{"compound": "3C-SiC", "space_group": "F-43m", "system": "interstitial C, net spin 0 μB at charge +2 and 1 μB at charge +1", "method": "HSE06 + one-dimensional multiphonon theory", "remark": "such values missed their lab check badly, and real capture can be far faster", "σ_p(T = 300 K) for direct multiphonon capture of a hole at a defect of charge +1 [cm²]": 1.9e-19, "σ_p(T = 150 K) for direct multiphonon capture of a hole at a defect of charge +1 [cm²]": 3.2e-20, "σ_p(T = 450 K) for direct multiphonon capture of a hole at a defect of charge +1 [cm²]": 5.2e-19, "hole trapping coefficient at 300 K via direct multiphonon emission, trap charge state +1 prior to capture [cm³/s]": 1.6e-12, "activation energy of the hole capture cross section near 300 K for charge state +1 [eV]": 0.07}
{"compound": "wurtzite GaN", "space_group": "P63mc", "system": "Ge on Ga's site next to a vacancy of Ga, net spin 1 μB at charge -1 and 0 μB at charge -2", "method": "HISS + one-dimensional multiphonon theory with HSE06 coupling", "remark": "from an extrapolated curve; other routes probably dominate; such values missed their lab check badly, and real capture can be far faster", "σ_p(T = 300 K) for direct multiphonon capture of a hole at a defect of charge -2 [cm²]": 6.8e-22}
{"compound": "zinc oxide", "system": "Na_Zn-V_O associate, μ_tot(q = +1) = 0 μB, μ_tot(q = 0) = 1 μB", "method": "HISS + one-dimensional multiphonon theory with HSE06 coupling", "remark": "one charge is never the lowest (negative U); such values missed their lab check badly, and real capture can be far faster", "σ_p(T = 300 K) for direct multiphonon capture of a hole at a defect of charge 0 [cm²]": 1.6e-22}
{"compound": "β-Ga2O3", "space_group": "C2/m", "system": "Ca on Ga's site next to interstitial H, on the Ga site with 6 O neighbours at a mean 2.00 Å, net spin 1 μB at charge +1 and 0 μB at charge 0", "method": "HISS + one-dimensional multiphonon theory with HSE06 coupling", "remark": "the host also self-traps holes; near or past the s-wave limit, so it only shows fast capture; such values missed their lab check badly, and real capture can be far faster", "σ_p(T = 300 K) for direct multiphonon capture of a hole at a defect of charge 0 [cm²]": 3.4e-14}
{"compound": "HZO", "space_group": "Pc, No. 7", "system": "Ga_Hf-V_O associate, 2Hf+1Zr-coordinated O site (mean 2.11 Å), net spin polarization 0 μB in the -1 charge state and 1 μB in the -2 charge state", "method": "DD-r2SCAN + one-dimensional multiphonon theory with HSE06 coupling", "remark": "such values missed their lab check badly, and real capture can be far faster", "σ_n (direct multiphonon, 300 K, q = -1) [cm²]": 4e-16}
{"compound": "cubic boron nitride", "system": "Ni_B defect, μ_tot(q = 0) = 3 μB, μ_tot(q = -1) = 2 μB", "method": "HSE06 + one-dimensional multiphonon theory", "remark": "other routes probably dominate; such values missed their lab check badly, and real capture can be far faster", "σ_p(T = 300 K) for direct multiphonon capture of a hole at a defect of charge -1 [cm²]": 1.7e-24, "σ_p(T = 150 K) for direct multiphonon capture of a hole at a defect of charge -1 [cm²]": 2.5e-24, "σ_p(T = 450 K) for direct multiphonon capture of a hole at a defect of charge -1 [cm²]": 2.5e-24, "hole trapping coefficient at 300 K via direct multiphonon emission, trap charge state -1 prior to capture [cm³/s]": 2e-17, "activation energy of the hole capture cross section near 300 K for charge state -1 [eV]": 0.00}
{"compound": "α-quartz silica", "system": "C_O-K_i associate, M_tot = 2 μ_B at q = +1, M_tot = 1 μ_B at q = 0, metastable state at q = 0", "method": "HSE06 + one-dimensional multiphonon theory", "remark": "the carrier changes its orbital on the way; from an extrapolated curve; other routes probably dominate; such values missed their lab check badly, and real capture can be far faster", "σ_n (direct multiphonon, 300 K, q = +1) [cm²]": 8.1e-24, "σ_n (direct multiphonon, 150 K, q = +1) [cm²]": 1.8e-24, "σ_n (direct multiphonon, 450 K, q = +1) [cm²]": 6.3e-23, "direct multiphonon rate coefficient for electron capture at T = 300 K into the defect with initial charge q = +1 [cm³/s]": 1.3e-16, "thermal activation energy of σ_n near 300 K, electron capture at q = +1 [eV]": 0.10}
{"compound": "monoclinic zirconia", "space_group": "P21/c, No. 14", "system": "Cl_O defect, 3-coordinate O site, mean O–Zr bond length 2.09 Å, spin-only moments 1 μB (charge 0) and 0 μB (charge -1)", "method": "r2SCAN + one-dimensional multiphonon theory with HSE06 coupling", "remark": "one charge would lose its carrier to a band; such values missed their lab check badly, and real capture can be far faster", "σ_n (direct multiphonon, 300 K, q = 0) [cm²]": 1e-15}
{"compound": "theta-Al2O3", "space_group": "C2/m", "system": "N on O's site, on the O site with 3 Al neighbours at a mean 1.79 Å, net spin 1 μB at charge 0 and 0 μB at charge -1, in a metastable form at charge -1", "method": "HISS + one-dimensional multiphonon theory with HSE06 coupling", "remark": "other routes probably dominate; such values missed their lab check badly, and real capture can be far faster", "σ_p(T = 300 K) for direct multiphonon capture of a hole at a defect of charge -1 [cm²]": 6.9e-22}
{"compound": "indium phosphide", "system": "Ru_In defect, μ_tot(q = +1) = 0 μB, μ_tot(q = 0) = 1 μB", "method": "DD-r2SCAN + one-dimensional multiphonon theory with HSE06 coupling", "remark": "other routes probably dominate; such values missed their lab check badly, and real capture can be far faster", "σ_p(T = 300 K) for direct multiphonon capture of a hole at a defect of charge 0 [cm²]": 8.9e-23}
{"compound": "silicon", "system": "Ga_Si-Mn_i associate, μ_tot(q = +1) = 5 μB, μ_tot(q = 0) = 4 μB", "method": "DD-r2SCAN + one-dimensional multiphonon theory with HSE06 coupling", "remark": "from an extrapolated curve; other routes probably dominate; such values missed their lab check badly, and real capture can be far faster", "σ_n (direct multiphonon, 300 K, q = +1) [cm²]": 1e-16}
{"compound": "tetragonal strontium titanate", "space_group": "I4/mcm, No. 140", "system": "Cr_Ti defect, μ_tot(q = 0) = 2 μB, μ_tot(q = -1) = 3 μB", "method": "HSE06 + one-dimensional multiphonon theory", "remark": "the carrier changes its orbital on the way; depends on the cell's size; may include a distortion of the host itself; from an extrapolated curve; other routes probably dominate; such values missed their lab check badly, and real capture can be far faster", "σ_p(T = 300 K) for direct multiphonon capture of a hole at a defect of charge -1 [cm²]": 9e-16, "σ_p(T = 150 K) for direct multiphonon capture of a hole at a defect of charge -1 [cm²]": 1.4e-15, "σ_p(T = 450 K) for direct multiphonon capture of a hole at a defect of charge -1 [cm²]": 6.6e-16, "hole trapping coefficient at 300 K via direct multiphonon emission, trap charge state -1 prior to capture [cm³/s]": 5.9e-09, "activation energy of the hole capture cross section near 300 K for charge state -1 [eV]": -0.02}
{"compound": "cubic diamond (carbon)", "system": "Si_C-H_i associate, M_tot = 1 μ_B at q = 0, M_tot = 0 μ_B at q = -1, metastable state at q = 0", "method": "r2SCAN + one-dimensional multiphonon theory with HSE06 coupling", "remark": "the pair isn't bound at some charges; other routes probably dominate; such values missed their lab check badly, and real capture can be far faster", "σ_n (direct multiphonon, 300 K, q = 0) [cm²]": 2.8e-23}
{"compound": "IGZO", "space_group": "P2/m, No. 10", "system": "Sn_In-V_Zn associate, cations ordered, In site, first shell of 6 O with mean distance 2.19 Å, m_tot = 1 μB at q = 0 and 0 μB at q = -1", "method": "DD-r2SCAN + one-dimensional multiphonon theory with HSE06 coupling", "remark": "one charge is never the lowest (negative U); the carrier changes its orbital on the way; from an extrapolated curve; near or past the s-wave limit, so it only shows fast capture; such values missed their lab check badly, and real capture can be far faster", "σ_p(T = 300 K) for direct multiphonon capture of a hole at a defect of charge -1 [cm²]": 5.2e-14}
{"compound": "rutile TiO2", "space_group": "P42/mnm", "system": "interstitial H, net spin 0 μB at charge +1 and 1 μB at charge 0", "method": "HSE06 + one-dimensional multiphonon theory", "remark": "depends on the cell's size; from an extrapolated curve; other routes probably dominate; such values missed their lab check badly, and real capture can be far faster", "σ_n (direct multiphonon, 300 K, q = +1) [cm²]": 4.2e-17, "σ_n (direct multiphonon, 150 K, q = +1) [cm²]": 9e-18, "σ_n (direct multiphonon, 450 K, q = +1) [cm²]": 8.7e-17, "direct multiphonon rate coefficient for electron capture at T = 300 K into the defect with initial charge q = +1 [cm³/s]": 5.2e-10, "thermal activation energy of σ_n near 300 K, electron capture at q = +1 [eV]": 0.05}
{"compound": "MgO", "space_group": "Fm-3m", "system": "Os on Mg's site, net spin 0 μB at charge 0 and 1 μB at charge -1", "method": "HISS + one-dimensional multiphonon theory with HSE06 coupling", "remark": "such values missed their lab check badly, and real capture can be far faster", "σ_n (direct multiphonon, 300 K, q = 0) [cm²]": 4e-18}
{"compound": "sinoite (disilicon dinitride oxide)", "system": "Co_Si defect, μ_tot(q = +1) = 6 μB, μ_tot(q = 0) = 5 μB", "method": "HISS + one-dimensional multiphonon theory with HSE06 coupling", "remark": "the carrier changes its orbital on the way; near or past the s-wave limit, so it only shows fast capture; such values missed their lab check badly, and real capture can be far faster", "σ_p(T = 300 K) for direct multiphonon capture of a hole at a defect of charge 0 [cm²]": 8.4e-14}
{"compound": "A-lanthanum oxide", "system": "Si_La defect, M_tot = 1 μ_B at q = 0, M_tot = 0 μ_B at q = -1, metastable state at q = -1", "method": "HISS + one-dimensional multiphonon theory with HSE06 coupling", "remark": "one charge is never the lowest (negative U); depends on the cell's size; from an extrapolated curve; such values missed their lab check badly, and real capture can be far faster", "σ_n (direct multiphonon, 300 K, q = 0) [cm²]": 3.3e-15}
{"compound": "cubic yttrium oxide", "space_group": "Ia-3, No. 206", "system": "Sc_Y defect, 6-coordinate Y site, mean Y–O bond length 2.28 Å, spin-only moments 1 μB (charge +1) and 0 μB (charge 0)", "method": "HSE06 + one-dimensional multiphonon theory", "remark": "the host also self-traps holes; from an extrapolated curve; such values missed their lab check badly, and real capture can be far faster", "σ_p(T = 300 K) for direct multiphonon capture of a hole at a defect of charge 0 [cm²]": 3.1e-17, "σ_p(T = 150 K) for direct multiphonon capture of a hole at a defect of charge 0 [cm²]": 3.6e-18, "σ_p(T = 450 K) for direct multiphonon capture of a hole at a defect of charge 0 [cm²]": 9.4e-17, "hole trapping coefficient at 300 K via direct multiphonon emission, trap charge state 0 prior to capture [cm³/s]": 2.2e-10, "activation energy of the hole capture cross section near 300 K for charge state 0 [eV]": 0.08}
{"compound": "cubic BAs", "space_group": "F-43m", "system": "Cu incorporated on the B sublattice, net magnetization 2 μB (q = 0), 1 μB (q = -1)", "method": "HISS + one-dimensional multiphonon theory with HSE06 coupling", "remark": "the spin is unsure; from an extrapolated curve; other routes probably dominate; such values missed their lab check badly, and real capture can be far faster", "σ_p(T = 300 K) for direct multiphonon capture of a hole at a defect of charge -1 [cm²]": 1.9e-19}
{"compound": "beta-silicon nitride", "space_group": "P63/m, No. 176", "system": "C_N-H_i associate, N site in a shell of 3 Si, mean radius 1.74 Å, charge states -1 and -2 with net moments of 1 μB and 0 μB respectively, the -1 state being metastable", "method": "HISS + one-dimensional multiphonon theory with HSE06 coupling", "remark": "one charge is never the lowest (negative U); the pair isn't bound at some charges; one vibration describes it poorly; such values missed their lab check badly, and real capture can be far faster", "σ_n (direct multiphonon, 300 K, q = -1) [cm²]": 2.5e-18}
{"compound": "monoclinic hafnium oxide", "space_group": "P21/c, No. 14", "system": "In_Hf-H_i associate, μ_tot(q = 0) = 0 μB, μ_tot(q = -1) = 1 μB", "method": "HISS + one-dimensional multiphonon theory with HSE06 coupling", "remark": "one charge is never the lowest (negative U); from an extrapolated curve; such values missed their lab check badly, and real capture can be far faster", "σ_n (direct multiphonon, 300 K, q = 0) [cm²]": 1.5e-16}
{"compound": "zinc blende SiGe", "space_group": "F-43m, No. 216", "system": "Ir_Si defect, ordered-alloy cell, N↑ − N↓ equivalent to 1 μB with defect charge 0 and 0 μB with defect charge -1", "method": "r2SCAN + one-dimensional multiphonon theory with HSE06 coupling", "remark": "the same atoms are lower as another defect; the spin is unsure; the carrier changes its orbital on the way; from an extrapolated curve; other routes probably dominate; such values missed their lab check badly, and real capture can be far faster", "σ_p(T = 300 K) for direct multiphonon capture of a hole at a defect of charge -1 [cm²]": 1.4e-21}
{"compound": "tetragonal rutile tin dioxide", "system": "Ni_Sn defect, μ_tot(q = +1) = 1 μB, μ_tot(q = 0) = 0 μB", "method": "HSE06 + one-dimensional multiphonon theory", "remark": "other routes probably dominate; such values missed their lab check badly, and real capture can be far faster", "σ_n (direct multiphonon, 300 K, q = +1) [cm²]": 8.9e-24, "σ_n (direct multiphonon, 450 K, q = +1) [cm²]": 7.2e-23, "direct multiphonon rate coefficient for electron capture at T = 300 K into the defect with initial charge q = +1 [cm³/s]": 2.2e-16, "thermal activation energy of σ_n near 300 K, electron capture at q = +1 [eV]": 0.12}